Calculated properties

Formula	Symmetry	Functional	Result
Co<sub>2</sub>Pd<sub>3</sub>	C2/m	PBEsol	average Pd-site bond length (12 nearest neighbors) 2.655 Å
Mg<sub>2</sub>O<sub>7</sub>Ta<sub>2</sub>	C2/m	AK13	hole effective mass (harmonic mean over directions) 1.857 m_e